DFT results

Q: What does r2SCAN+rVV10 give for KIn2TaCl8 [P-1]?
A: The single-layer electron affinity is 4.67 eV, the monolayer thickness excluding van der Waals radii is 3.09 Å, the repeat distance per layer in the bulk is 5.08 Å and the closest atomic contact between neighboring layers is 3.36 Å.

Task: estimate the r2SCAN+rVV10 result for AgIrCl₆ [C2].
Answer: single-layer electron affinity 6.82 eV, net magnetic moment of the monolayer 2 μB per formula unit, monolayer thickness excluding van der Waals radii 2.67 Å, layer strain upon isolation from the bulk 0.0 %, repeat distance per layer in the bulk 5.53 Å and closest atomic contact between neighboring layers 3.39 Å